We ran HSE06 on a vacancy–N defect pair (VO–NO) in rutile GeO<sub>2</sub> (lowest-energy structure taken separately for each charge) (remark: not checked against measurements) and found that its relaxation volume (charge +1, Fermi level at the valence band top) is 3.8 Å³, its relaxation volume (charge +1, Fermi level at the conduction band bottom) is 12.3 Å³, its slope of the formation energy with tensile biaxial strain in the (001) plane (charge +1, Fermi level at the valence band top) is -68 meV/% and its slope of the formation energy with tensile strain under uniaxial stress along [100] (charge +1, Fermi level at the valence band top) is -19 meV/%.
When the reaction RuO4(g) → Ru(s) + 2 O2(g) is calculated with RPBE//rev-vdW-DF2 (remark: this method missed its lab check, putting depositions too far uphill), the electronic reaction energy is 3.46 eV, the reaction free energy with each gas at 1 bar (200 °C) is 2.68 eV, the reaction free energy with each gas at 1 bar (300 °C) is 2.52 eV and the reaction free energy with each gas at 1 bar (400 °C) is 2.37 eV.
We ran HSE06-D3(BJ)//r2SCAN+rVV10 on a neutral Sb atom on Si's site in H/Si(110) (lateral cell size 1.25 nm²) (remark: its electronic state is in doubt; its k-points omit Γ, so the gap may be too wide) and found that its calculated gap of the thin slab with its surface states (with Sb in the sixth atomic layer) is 0.13 eV, its highest occupied level of the slab (with Sb in the sixth atomic layer, relative to vacuum) is -3.60 eV and its lowest unoccupied level of the slab (with Sb in the sixth atomic layer, relative to vacuum) is -3.47 eV.
We ran r²SCAN on an O atom (bonded to 2 Ga and 1 Zn; 2.36 Å from the defect) at interstitial H (charge +1; as a hydroxyl; nearest metals Ga at 2.3 Å, In at 2.5 Å, Ga at 2.5 Å, Zn at 2.6 Å and Ga at 2.7 Å) in a-InGaZnO<sub>4</sub> model prepared by cooling at 270 K/ps (remark: such values missed their lab check; a learned potential made the glass) and found that its quadrupole coupling C_Q of ¹⁷O is 5.00 MHz and its field-gradient asymmetry η is 0.84.
When randomly placed Si atoms on Hf sites in HfN (Fm-3m) (Hf-site fraction 6%, overall site fraction 2.9/100) is calculated with PBEsol, the density of states at the Fermi level is 0.29 states/(eV atom).
When a Co atom (in C2CoNO3; bonded to N and 2 C, and to 3 Rh of the surface) of reacted Co(CO)3(NO) (split into C2CoNO3 (on Rh) and CO (on Rh)) on adsorbate-free Rh (111) facet (surface coverage 1.01 nm⁻²) is calculated with r2SCAN+rVV10 (remark: other products may be lower), the bond length Co-N is 1.62 Å, the shortest bond length Co-C is 1.92 Å, the longest bond length Co-C is 1.93 Å, the shortest bond length Co-Rh (to the surface) is 2.46 Å, the longest bond length Co-Rh (to the surface) is 2.53 Å and the height above the adsorbate-free surface's top heavy atom is 2.0 Å.
We ran rev-vdW-DF2 on an ordered monolayer of the carboxylic acid C3H6O2 (R-COOH → RCOO* + H*, R = ethyl, H* on a surface anion) on bare anatase TiO2(101) (2.58 molecules per nm², 1 per cell) (remark: this kind of calculation missed its lab check; such changes were mostly too negative) and found that its change in work function on coating (the step in the vacuum level, with no band bending) is -1.56 eV.
When the gas-phase reaction GeCl3(NEt2) → GeHCl3 + EtN=CHMe is calculated with transition-state theory on PBE0-D3(BJ) (remark: not checked against measurements), the log10 of the high-pressure rate constant in s⁻¹ (200 °C) is -16.2, the log10 of the high-pressure rate constant in s⁻¹ (300 °C) is -11.1 and the log10 of the high-pressure rate constant in s⁻¹ (400 °C) is -7.5.
We ran r2SCAN+rVV10 on a slab model of the orthorhombic Pca21 ZrO<sub>2</sub> (101) surface (free-standing, 8 cation layers) (polar c axis, 1×2 supercell, 3 F⁻ adsorbed on the positive surface and as many O replaced by F on the negative surface per 74 Å² cell) (remark: not checked against measurements) and found that its effective coordination number in cation layer 1 (counted from the polarization's positive face) is 5.2, its effective coordination number in cation layer 2 (counted from the polarization's positive face) is 6.8, its effective coordination number in cation layer 3 (counted from the polarization's positive face) is 6.7, its effective coordination number in cation layer 4 (counted from the polarization's positive face) is 6.7, its effective coordination number in cation layer 5 (counted from the polarization's positive face) is 6.7 and its effective coordination number in cation layer 6 (counted from the polarization's positive face) is 6.7.
We ran transition-state theory on optB88-vdW//r2SCAN+rVV10 on the reaction Hf(NMe2)4 → HfC8H24N4(H)* (in which the surface's O-H bond parts, with what it took from the surface in brackets; Hf(NMe2)4 = tetrakis(dimethylamido)hafnium) at a full inhibitor layer of 1,2,4-triazole (bound by triazole + OH* → C2H2N3* + H2O; 4.2 per nm²) on amorphous HfO<sub>2</sub> surface with an OH density of 6.7 nm⁻² (1.19 nm² periodic slab, gas held at 10 Pa) (remark: not checked against measurements; one patch of a glass that a learned potential made; the product can fall back, so it assumes a further step that takes 1 s; with estimated vibrations) and found that its log10 of the net rate per site in s⁻¹, ignoring competing reactions (150 °C) is 3.9, its log10 of the net rate per site in s⁻¹, ignoring competing reactions (250 °C) is -0.4 and its log10 of the net rate per site in s⁻¹, ignoring competing reactions (350 °C) is -3.7.
When B2 adsorbed on Si-terminated MnP-type RhSi(011) (axes b < a < c) is calculated with rev-vdW-DF2, the net Bader charge on the adsorbate is -0.44 e, the work function change on adsorption (one adsorbate per 1.58 nm²) is -0.01 eV and the highest harmonic wavenumber of the adsorbate is 909 cm-1.
We ran HSE06 on r2SCAN geometries on a Ga atom (bonded to 5 O; to 6 O without the defect; 2.90 Å from the defect) at interstitial H (charge -1; as a hydroxyl; nearest metals Ga at 2.6 Å, Ga at 2.6 Å, Ga at 2.8 Å, Ga at 2.8 Å and Ga at 2.9 Å) in amorphous Ga<sub>2</sub>O<sub>3</sub> (a-Ga<sub>2</sub>O<sub>3</sub>) (remark: such values missed their lab check; a learned potential made the glass; metals trap two of the electrons, and in HSE06 such forms are almost never as stable as charge +1) and found that its quadrupole coupling C_Q of ⁷¹Ga is -26.9 MHz.
We ran r2SCAN + Kubo-Greenwood on PBEsol geometries on randomly placed interstitial C atoms in W (Im-3m) (mean over directions with stationary atoms, 6.0 defects for every 100 sites of the host lattice) (remark: not checked against measurements; spin-orbit coupling, which is left out, would probably raise it) and found that its residual resistivity is 40.9 μΩ cm and its residual resistivity per defect concentration is 6.8 μΩ cm per % of sites.
We ran rev-vdW-DF2 on an antiparallel bilayer of InSe in AbbA BaaB stacking (sites lettered from the bottom, anions in capitals) (remark: not checked against measurements) and found that its interlayer shear mode of rigid layers is 11.6 cm-1 and its interlayer breathing mode of rigid layers is 23.8 cm-1.
When NiAl3 (Pnma) is calculated with optB88-vdW//rev-vdW-DF2, the harmonic enthalpy of formation at 298 K is -0.429 eV/atom.
When the reaction Si-Si + HF → Si-F + H-Si of one molecule with one Si-Si bond in a-SiOₓ (x = 1.5, Si<sub>44</sub>O<sub>66</sub> model) (one scissile bond of 2.33 Å chosen for a low-energy transition state, 2 O and 2 Si around the attacked Si, 2 O and 2 Si around the leaving Si at 101°, 111° and 122° to the scissile bond) is calculated with PBE0-D3(BJ) on r2SCAN+rVV10 geometries (remark: not checked against measurements; the glass is a bond-switching model), the energy of the molecule beside the bond before it reacts (relative to the free gas and the empty glass) is -0.34 eV.